Simulation summary

Compound, Symmetry, Method, Result
SrZrN2 (strontium zirconium nitride), #166, DFT-PBEsol, shear modulus (Hill average) 116.9 GPa; Young's modulus (Hill average) 283.0 GPa; elastic constant C11 325.2 GPa; elastic constant C12 82.68 GPa; elastic constant C13 76.49 GPa
CaMg5Sb4, P-3m1, PET-OMAD-S (machine-learned potential), shear modulus (Hill average) 22.11 GPa; Young's modulus (Hill average) 56.46 GPa; elastic constant C11 75.35 GPa; elastic constant C12 35.43 GPa; elastic constant C13 22.58 GPa; elastic constant C33 70.03 GPa
MgZrAg, P4/nmm, PET-OMat-S (machine-learned potential), shear modulus (Hill average) 32.59 GPa; Young's modulus (Hill average) 83.69 GPa; elastic constant C11 106.8 GPa; elastic constant C12 35.41 GPa; elastic constant C13 53.26 GPa; elastic constant C33 83.52 GPa
Sn7S5Se2, #166, DFT-PBEsol, shear modulus (Hill average) 31.78 GPa; Young's modulus (Hill average) 80.92 GPa; elastic constant C11 100.5 GPa; elastic constant C12 32.32 GPa; elastic constant C13 46.55 GPa; elastic constant C33 82.87 GPa
Rb2PdF3I, Amm2, DFT-PBEsol, shear modulus (Hill average) 9.33 GPa; Young's modulus (Hill average) 24.41 GPa; Poisson's ratio (Hill average) 0.309; longitudinal speed of sound in a polycrystal 2.666 km/s; transverse speed of sound in a polycrystal 1.402 km/s
Ni-Ag compound NiAg2, #139, PET-OMat-S (machine-learned potential), shear modulus (Hill average) 36.06 GPa; Young's modulus (Hill average) 97.74 GPa; elastic constant C11 166.0 GPa; elastic constant C12 70.21 GPa; elastic constant C13 102.9 GPa; elastic constant C33 128.5 GPa
Ga2Al2B3Sb7, I-4m2, PET-OMAD-S (machine-learned potential), shear modulus (Hill average) 35.60 GPa; Young's modulus (Hill average) 90.71 GPa; elastic constant C11 119.0 GPa; elastic constant C12 29.89 GPa; elastic constant C13 49.29 GPa; elastic constant C33 107.9 GPa
YSc2Al3N6 (yttrium scandium aluminum nitride), #164, PET-OMat-S (machine-learned potential), shear modulus (Hill average) 134.3 GPa; Young's modulus (Hill average) 330.4 GPa; elastic constant C11 390.8 GPa; elastic constant C12 127.2 GPa; elastic constant C13 79.18 GPa; elastic constant C33 482.8 GPa
HfCu3S4 (hafnium copper sulfide), #215, DFT-PBEsol, shear modulus (Hill average) 18.94 GPa; Young's modulus (Hill average) 48.61 GPa; elastic constant C11 85.53 GPa; elastic constant C12 13.26 GPa; elastic constant C44 11.92 GPa; Poisson's ratio (Hill average) 0.283
Hg2Cd4S3Se3, #156, Stillinger-Weber (force field), shear modulus (Hill average) 30.29 GPa; Young's modulus (Hill average) 77.52 GPa; elastic constant C11 102.0 GPa; elastic constant C12 39.89 GPa; elastic constant C13 34.87 GPa; elastic constant C33 104.4 GPa
Hf-Sc-Cu compound HfScCu, #123, PET-OMat-S (machine-learned potential), shear modulus (Hill average) 34.24 GPa; Young's modulus (Hill average) 90.99 GPa; elastic constant C11 122.9 GPa; elastic constant C12 63.67 GPa; elastic constant C13 76.00 GPa; elastic constant C33 119.2 GPa
Ti-Ga compound Ti5Ga, #65, MACE-MPA-0 (machine-learned potential), shear modulus (Hill average) 31.56 GPa; Young's modulus (Hill average) 86.64 GPa; Poisson's ratio (Hill average) 0.372; longitudinal speed of sound in a polycrystal 5.504 km/s; transverse speed of sound in a polycrystal 2.482 km/s; elastic Debye temperature 326.1 K